C on O's site next to Si on Hf's site in HfO2 (Pca21) (in its lowest form at each charge) was studied in DFT (r2SCAN) (remark: not checked against measurements), where its minimum principal component of the elastic dipole tensor, charge state +2, Fermi level at the valence band maximum (positive for expansion) equals -14.4 eV, its elastic dipole tensor, middle principal component, q = +2, E_F at VBM, positive if the defect expands the lattice equals -4.8 eV and its elastic dipole tensor, max. principal value (q = +2, E_F at VBM, > 0 for expansion) equals 16.8 eV.